Simulation summary

crystal & case & method & remark & result \\
\hline
free-standing (112) slab of tetragonal (P42/nmc) Hf₀.₅Zr₀.₅O₂ with 8 cation layers & Miller indices referred to a 3.6 × 3.6 × 5.2 Å cell, alternating Hf and Zr planes, under -3% biaxial strain, clean surfaces & r²SCAN+rVV10 & not checked against measurements; the film left that phase as it relaxed, and what it became depends on the search & (E_slab − N·E_bulk)/(2A), with E_bulk at the same strain as the slab 1.802 J/m^2; energy difference ΔE relative to the undeformed monoclinic (P21/c) bulk crystal 644.1 meV per cation; absolute difference in E_vac between the top and bottom surfaces 0.00 eV \\
freestanding (001)-oriented ZrO₂ thin film 4 cation layers thick, cut from the ferroelectric orthorhombic Pca2_1 phase & c as the polar axis, unpassivated, surface polarity assigned as cleaved & PBEsol on r²SCAN+rVV10 geometries & not checked against measurements; the film left that phase as it relaxed, and what it became depends on the search & slab energy in excess of the bulk crystal divided by the total area of both surfaces 1.405 J/m^2; E_rel (reference: bulk monoclinic P21/c) 637.6 meV per cation; difference in vacuum energy level, positively poled face minus negatively poled face 0.00 eV \\
a free-standing (101) film of 8 cation layers cut from polar orthorhombic (Pca21) HfO2 & polar axis c, with 1 × (O replaced by 2 F) on each face per 36 Å² cell & r²SCAN+rVV10 & not checked against measurements; includes the effect of the field from its faces' net charge; it may have no barrier to the lower form; only metastable & surface excess energy per unit area, averaged over the top and bottom surfaces and referenced to the crystal and free HF and H₂O at 0 K 0.865 J/m^2; total energy referenced to the monoclinic (P21/c) bulk crystal and isolated HF and H₂O at T = 0 K 290.3 meV per cation; energy of the exchange reaction between the bare film and HF, evolving H₂O, per O replaced by 2 F (negative if exothermic) -3.419 eV; relative energy (vs. this slab's lowest-energy structure found) 14 meV per cation \\